Simulation summary

When the (100) surface of TaNb3Mo (space group P-1) (10.3 Å film) is calculated with HSE06, the work function φ is 3.76 eV.

When N substituting for O (3-fold site) in Na2BiSbO4 (space group C2) (1 in 16) is calculated with TM (remark: doubtful: it includes the strain energy of another functional's geometry), the substitution energy E_sub is 4.45 eV.

When YInGeS4 (space group P21) is calculated with GW (G₀W₀@r²SCAN), the calculated width of the largest electronic gap close to EF is 2.965 eV and the calculated HOMO-LUMO gap is 2.965 eV.

We ran r2SCAN on the (11-20) surface of ZrCuGa (space group P-6m2) (8.3 Å film) (remark: doubtful: the cells may differ in a second way, such as a distortion that only some of them made, so their differences needn't come from the stated change) and found that its γ_surf is 2.04 J/m².

When a double perovskite AgAuCl6Cs2(100) slab (space group I4/mmm) (3.6 Å thick film) is calculated with HSE06, the γ_surf is 0.10 J/m².

We ran vdW-DF-cx on a Bi dopant on a Ta site (Bi_Ta) in NTaV (space group P3m1) (1/9 substitution) and found that its average DOS within approximately ±0.4 eV of the Fermi level is 0.639 states/eV per atom.

When a FeH3Na(11-20) slab (space group P63/mmc) (7.5 Å thick film) is calculated with HSE06 (remark: doubtful: the cells may be in different spin or electronic states, so their differences needn't come from the stated change), the average DOS within approximately ±0.2 eV of the Fermi level is 0.052 states/eV per atom, the spin polarization near the Fermi level is 99.26 % and the largest on-site spin moment is 2.017 μ_B.

We ran PBEsol on a Co2FeNi(110) slab (space group P4mm) (5.2 Å thick film) and found that its γ_surf is 2.88 J/m².

We ran TM on Br substituting for S (site 1 of 2) in a sheet of ZrTiSnS6 (1 in 24) and found that its largest on-site spin moment is 0.129 μ_B.

We ran HSE06 on SbSc2Te (space group P4/mmm) (remark: doubtful) and found that its average DOS within approximately ±0.4 eV of the Fermi level is 0.382 states/eV per atom.

When CdHg3STe4Zn (space group Cm) is calculated with PET-OMat-S (machine-learned potential), the mean atomic volume is 33.2 A^3/atom.

When Al6As5P (space group Cm) is calculated with PBEsol, the mean atomic volume is 22.5 A^3/atom.